DFT results

Task: estimate the CCSD(T)//PBE0-D3(BJ) result for the gas-phase reaction Mg(NiPr2)2 → MgH(NiPr2) + iPrN=CMe2 (remark: not checked against measurements; the saddle lies below the separated products).
Answer: one-step enthalpy of the transition state relative to the reactants at 298 K 120.9 kJ mol⁻¹

Q: What does PBEsol ΔSCF on r2SCAN+rVV10 geometries give for a C atom (in a molecule with no bond to the surface; bonded to 3 H and Si; one of 3 alike) of intact adsorbed SiMe3Cl on a-SiO$_{2}$ (4.1 OH/nm²) (surface coverage 0.69 nm⁻²) (remark: its lab check passed, but had no case like this; one small patch, and a learned potential made the glass; the surface is metastable, as it has a lower form)?
A: The C 1s XPS binding energy referred to the vacuum level of the surface before adsorption and calibrated to a single measured peak is 289.48 eV.

Q: What does LC-ωPBE-D3(BJ)/SMD//B3LYP-D4 give for Si-Sn bond breaking by H2O in the water-solvated SiH$_{2}$(OH)-SnH$_{3}$ cluster model of SiGeSn (+3 explicit H2O, pure H2O, direct, no adduct) (remark: this method missed its lab check)?
A: The ΔG of the reactant complex vs. separated reactants (25 °C) is 15.9 kJ mol⁻¹, the ΔG$_{TS1}$ vs. isolated reactants (Si-O forms, Si-Sn breaks, H transfer, 25 °C) is 74.9 kJ mol⁻¹, the ΔG(separated reactants → intermediate) at 25 °C, with the bond cleaved and a new substituent on the central atom is 48.3 kJ mol⁻¹, the ΔG‡(TS2, H transfer) measured from the separated reactants at 25 °C is 44.7 kJ mol⁻¹ and the relative Gibbs energy of the post-reaction complex (25 °C, separated reactants as zero) is -65.3 kJ mol⁻¹.

Task: estimate the r2SCAN meta-GGA result for the coincidence interface of Al-terminated θ-CuAl2(001) with N-terminated WC-type TaN(0001) (domain-matched at 3:15 surface unit cells, 15° twist, TaN carrying strains of 0.1% and -3.7%) (remark: not checked against measurements; an idealized interface; the partner is strained, as a thick film wouldn't be; a lower structure may exist).
Answer: W$_{cl}$ inside CuAl$_{2}$ (interfacial CuAl$_{2}$ layer stays attached) 2.54 J/m²

Task: estimate the r2SCAN+rVV10 result for WS$_{2}$ (4 layers, stacked AbA BcB AbA BaB) (atomic planes listed from the bottom, A/B/C for anions and a/b/c for cations).
Answer: out-of-plane distance between the interfacial atomic planes of layers 1 and 2 from the bottom 3.128 Å, out-of-plane distance between the interfacial atomic planes of layers 2 and 3 from the bottom 3.120 Å and out-of-plane distance between the interfacial atomic planes of layers 3 and 4 from the bottom 3.136 Å

Q: What does r2SCAN+SOC give for Cu3Au-type ZrIr$_{3}$ (remark: not checked against measurements)?
A: The Drude plasma frequency squared, (ħω_p,D)² is 31.5 eV².

Q: What does r2SCAN meta-GGA give for an O atom (bonded to 2 In and 1 Ga; 3.10 Å from the defect) at an O vacancy (charge +2; the missing O was bonded to 1 In, 1 Ga and 2 Zn; nearest metals Zn at 1.6 Å, In at 2.3 Å, Zn at 2.3 Å, Ga at 2.7 Å and In at 3.4 Å) in InGaZnO$_{4}$ quenched into the amorphous state at 270 K ps⁻¹ (remark: not checked against measurements; a learned potential made the glass; without the cell's charged background, about 0.2 eV higher per unit of positive charge; with the core hole its sign may differ)?
A: The initial-state O 1s core-level shift (CLS) from the mean O binding energy in the defect-free film is -0.28 eV and the initial-state chemical shift of the O 1s XPS binding energy from the same atom's defect-free value is -0.25 eV.

Task: estimate the r2SCAN meta-GGA result for N$_{i}$ diffusion in Rh (Fm-3m) (at the top of the highest barrier on the 3D diffusion pathway, 3 Rh neighboring N).
Answer: minimum N-Rh distance 1.83 Å, N offset from the nearest ideal Rh position 1.57 Å and site-to-site distance d for the N jump 1.64 Å

Task: estimate the rev-vdW-DF2 result for NH$_{3}$(ads) on RhAl(110) with Al/Rh termination.
Answer: smallest bond length between N of the adsorbate and Rh of the surface 2.24 Å and N–H bond length in the adsorbate 1.02 Å

Q: What does r2SCAN+rVV10 give for hydroxylated monoclinic HfO$_{2}$(-111) with terminal and bridging OH coverages of 2.3 and 2.3 per nm², in which 4.6 OH per nm² have been replaced by Cl (surface unit cell of 1.31 nm²)?
A: The no. of broken back bonds (whole cell) is 0.0.

Task: estimate the PBE0-D3(BJ)//ωB97X-D3(BJ) result for an intermediate of the gas-phase silylation Ir(acac)(CO)2 + SiH2Cl2 → Ir(SiHCl2)(CO)2 + Hacac (singlet, whose only reacting bonds are the old Ir-O and the new Ir-Si; Hacac: acetylacetone (enol), acac: acetylacetonate) (remark: not checked against measurements).
Answer: H$_{rel}$ (298 K, separated reactants as zero) -52.4 kJ mol⁻¹

Task: estimate the DD-PBE0 + transition-state theory with r2SCAN prefactors result for oxygen vacancy in amorphous In–Ga–Zn–O (In:Ga:Zn = 3:2:1) (mean across sites) (remark: a learned potential made the glass; not checked against measurements; only 14 of 32 sites gave a value; in r2SCAN it would probably ionise first at most sites; a larger cell would probably lower r2SCAN's barrier at most sites).
Answer: log10(k/s⁻¹) for the lowest-barrier vacancy jump at 100 °C, q = 0 -7.2, log10(k/s⁻¹) for the lowest-barrier vacancy jump at 250 °C, q = 0 -1.2 and log10(k/s⁻¹) for the lowest-barrier vacancy jump at 400 °C, q = 0 2.1

Q: What does RPBE ΔSCF on r2SCAN+rVV10 geometries give for an F atom (bonded to W; F-W 1.86 Å) of intact adsorbed WF6 on bare Ru(0001) (coverage 0.99 per nm²) (remark: not checked against measurements)?
A: The ΔBE(F 1s) vs. F bonded to W in WF$_{6}$(g) (adsorbate-free surface work function Φ added) is -4.38 eV.

Q: What does scalar-relativistic r2SCAN give for an isolated system of one neutral copper atom and one neutral krypton atom (unrestricted formalism, lowest electronic state obtained)?
A: The net number of unpaired spins at a separation of 2 Å is 1, the net number of unpaired spins at a separation of 2.2 Å is 1, the net number of unpaired spins at a separation of 2.4 Å is 1 and the net number of unpaired spins at a separation of 2.6 Å is 1.

Q: What does DD-r2SCAN give for Hg substituting for Si (HgSi) in β-Si$_{3}$N$_{4}$ (net spin moment: 1 μB for charge -1, 0 μB for charge -2)?
A: The total mass-weighted distortion ΔQ (-1/-2) is 1.30 amu^½ Å and the largest atom displacement on changing charge state, -1/-2 is 0.09 Å.

Task: estimate the DFT-LDA result for polar orthorhombic ZrO$_{2}$ with Ti substituting for 9.38% of the cations (fully relaxed Zr$_{29}$Ti$_{3}$O$_{64}$ supercell, one special quasi-random structure).
Answer: average low-frequency dielectric constant at constant strain 28.3, ε$_{aa}$(0) at fixed strain, a being the long axis 23.5, clamped static relative permittivity along b 30.5 and ε$_{33}$^S (static, polar axis c) 30.8

Task: estimate the scalar-relativistic r2SCAN result for an isolated pair of neutral Ir and Pt atoms (lowest electronic state found, spin-unrestricted).
Answer: net number of unpaired spins at a separation of 1.1 Å 3, net number of unpaired spins at a separation of 1.2 Å 1, net number of unpaired spins at a separation of 1.3 Å 1, net number of unpaired spins at a separation of 1.4 Å 1, net number of unpaired spins at a separation of 1.5 Å 1 and net number of unpaired spins at a separation of 1.6 Å 3

Q: What does RPBE//rev-vdW-DF2 give for Br loss from adsorbed Mo(NH)Br to give Mo(NH)* and Br* on β-Mo$_{2}$N(001) with Mo/N termination (remark: the saddle has no imaginary mode on a rigid slab; the program warned about an electronic state)?
A: The activation energy from the adsorbed reactant is 0.84 eV.

Q: What does B3LYP-D4/C-PCM with no outer waters give for the uncharged aqueous species [VOCl(OH)(H$_{2}$O)$_{2}$] (distorted trigonal bipyramidal, doublet)?
A: The V–Cl bond distance is 2.334 Å, the d(V–O$_{oxo}$) is 1.595 Å, the V–OH distance is 1.863 Å, the r$_{min}$(V–O$_{water}$) is 2.075 Å and the longest V–OH2 bond length is 2.085 Å.

Q: What does DD-PBE0 on HSE06 geometries give for Al on Si's site next to interstitial H in 4H-SiC (P63mc) (4H polytype, charge -1, spin 1/2, on the quasi-cubic site of Si, about Cs symmetry, nucleus: C with 4 Si at 1.88 to 1.91 Å, 2.3 Å from the atom with the most spin) (remark: this charge is never the stable one)?
A: The ¹³C isotropic hyperfine parameter a$_{iso}$ is 16.9 MHz, the b(¹³C) (where A∥ = a + 2b) is 3.74 MHz and the atomic spin population (Voronoi partitioning) is 0.034 electrons.

Task: estimate the r2SCAN meta-GGA result for the asymmetric 24.7° tilt grain boundary about [110], (-6 6 5)/(-7 7 1) in bcc Mo (remark: not checked against measurements).
Answer: grain-boundary energy γ$_{GB}$ 2.07 J/m²

Task: estimate the transition-state theory with Eckart tunneling on PW6B95-D3(BJ)//ωB97X-D3(BJ) result for the gas-phase conversion of SiH$_{2}$I$_{2}$ to SiH$_{2}$INHNH$_{2}$ via protonolysis by N$_{2}$H$_{4}$ with release of HI (remark: the same calculation in ωB97M-V missed its lab check on rates).
Answer: log10 of the bimolecular rate constant in cm³/(molecule·s) at 100 °C (high-pressure limit) -16.8, log10 of the bimolecular rate constant in cm³/(molecule·s) at 200 °C (high-pressure limit) -16.3, log10 of the bimolecular rate constant in cm³/(molecule·s) at 300 °C (high-pressure limit) -16.0 and log10 of the bimolecular rate constant in cm³/(molecule·s) at 400 °C (high-pressure limit) -15.7

Q: What does r2SCAN+rVV10//rev-vdW-DF2 give for Hacac adsorbed on Si-terminated PtSi(011) (axes b < a < c) (Hacac: acetylacetone (enol)) (remark: the same calculation in rev-vdW-DF2 missed its lab check)?
A: The E$_{ad}$ (negative = bound) is -2.40 eV and the formation energy taking CH$_{4}$(g), H$_{2}$O(g) and H$_{2}$(g) as reference states is 3.62 eV.

Q: What does r2SCAN meta-GGA give for an O atom (bonded to 3 Ga and 1 Zn; 2.56 Å from the defect) at an O vacancy holding two H (charge +2; as one H on metal and a hydroxyl; the missing O was bonded to 2 Ga and 1 Zn; nearest metals Ga at 1.8 Å, Ga at 1.9 Å, Zn at 2.3 Å, Zn at 2.7 Å and Zn at 3.6 Å) in non-crystalline Ga-Zn oxide of metal composition Ga:Zn = 1:2 (remark: such values missed their lab check; a learned potential made the glass)?
A: The C_Q (e²qQ/h) of ¹⁷O is -2.73 MHz and the electric field gradient asymmetry parameter is 0.42.

Task: estimate the harmonic transition-state theory on RPBE//rev-vdW-DF2 result for the reaction Al(C2H5)2(acac)* → Al(C2H5)(acac)* + C2H5* on Al/Ni-terminated NiAl(110) (acac: acetylacetonate) (remark: the reactant is unbound in this method, so this means little).
Answer: log10 k$_{f}$(200 °C) in s⁻¹ 0.9, log10 k$_{f}$(300 °C) in s⁻¹ 2.8 and log10 k$_{f}$(400 °C) in s⁻¹ 4.2

Q: What does r2SCAN+rVV10 give for monoclinic (P21/c) ZrO2 with La on 6.25% of the cation sites and H on 3.12% of the anion sites (stress-free, one quasi-random Zr30La2O62H2 cell)?
A: The effective coordination number (ECN) of La is 6.6, the average bond distance of La to its bonded neighbors is 2.340 Å, the effective coordination number (ECN) of Zr is 6.7, the average bond distance of Zr to its bonded neighbors is 2.142 Å, the effective coordination number (ECN) of O is 3.4 and the average bond distance of O to its bonded neighbors is 2.150 Å.

Q: What does ωB97M-V without VV10//ωB97X-D3(BJ) give for gaseous NbI3 (name: niobium triiodide)?
A: The electric dipole moment is 0.92 D.

Task: estimate the r2SCAN+rVV10 result for a free-standing (010) film of 6 cation layers cut from antipolar orthorhombic (Pbca) Hf0.5Zr0.5O2 (indexed on a 10.0 × 5.2 × 5.1 Å cell, Hf and Zr in alternate planes, with 5 H2O taken up on each face per 51 Å² cell) (remark: not checked against measurements; some molecules are loosely bound and turn easily; sensitive to the arrangement of H).
Answer: vacuum-level difference ΔE$_{vac}$ between the two sides (absolute value) 0.20 eV and ionization potential change ΔI compared with the bare slab (bulk valence band top to vacuum level, both faces averaged) -2.70 eV

Task: estimate the r2SCAN+rVV10 result for AlEt3 adsorbed on TiN(111), with a full layer of NH in the places of the next N (molecular adsorption, coverage 1.08 nm⁻²) (remark: an idealized termination).
Answer: q$_{ads}$ (Bader, net) 0.03 e and ΔWF on adsorption 1.53 eV

Task: estimate the PBEsol ΔSCF on r2SCAN+rVV10 geometries result for an S atom (bonded to 3 O and C) of intact adsorbed MeSO3H on a-Al$_{2}$O$_{3}$ (7.2 OH/nm²) (surface coverage 0.90 nm⁻²) (remark: not checked against measurements; one small patch, and a learned potential made the glass; the surface is metastable, as it has a lower form; at best metastable, as a reacted form is lower).
Answer: ΔE$_{B}$(S 2p3/2) relative to gas-phase MeSO3H (S bound to 3 O and C) -0.62 eV

Task: estimate the B2GP-PLYP-D3(BJ)//ωB97X-D3(BJ) result for the gas-phase EI fragmentation GeFCl$_{2}$ + e⁻ → [GeFCl]⁺ + Cl + 2e⁻ (remark: not checked against measurements).
Answer: thermodynamic threshold energy at 0 K 12.46 eV

Q: What does a collision-limit estimate on CCSD(T)//PBE0-D3(BJ) give for the gas-phase reaction ZrCl3(NiPr2) → ZrCl3 + NiPr2 (remark: not checked against measurements)?
A: The log10 of an upper bound on the high-pressure rate constant in s⁻¹ at 200 °C is -23.3, the log10 of an upper bound on the high-pressure rate constant in s⁻¹ at 300 °C is -15.7 and the log10 of an upper bound on the high-pressure rate constant in s⁻¹ at 400 °C is -10.4.